the RPA on the bulk modulus (on r2SCAN's orbitals) run on Y₂Rh₃AuHg₂ in Pmmm, no. 47 finished: RPA bulk modulus = 142 GPa